Computed values

With LDA, we obtain for WZ indium phosphide a bulk modulus B_0 of 71 GPa. Measurements on InP (cubic, F-43m) find a bulk modulus of 71 GPa.
Calculations on a sheet of HfS2 with r²SCAN yield an electron affinity χ of 5.03 eV.